r2SCAN+D3(BJ)-ATM gives ZrNbCGa [#164] a density of states N(E) averaged over approximately E_F ± 0.2 eV of 0.287 states/eV per atom.